low-density non-crystalline InGaZnO4 (mass density 4.75 g/cm³), Zn atom (bonded to 4 O; 3.18 Å from the defect) at an O vacancy holding one H (charge -1; as H on metal; the missing O was bonded to 1 Ga and 3 Zn; nearest metals Ga at 1.7 Å, Zn at 1.8 Å, Zn at 2.1 Å, Ga at 3.7 Å and In at 3.7 Å) by HSE06 on r2SCAN geometries (remark: such values missed their lab check; a learned potential made the glass; it may ionize in a larger cell; metals trap two of the electrons, and in HSE06 such forms are almost never as stable as charge +1) -> quadrupole coupling C_Q of ⁶⁷Zn 28.5 MHz